First-principles data

| crystal | space group | method | energy separation between the two highest valence bands [eV] |
|---|---|---|---|
| Na6CdCl8 | Fm-3m | r2SCAN | 0.00 |
| alpha-barium dichromate | - | r2SCAN | 0.00 |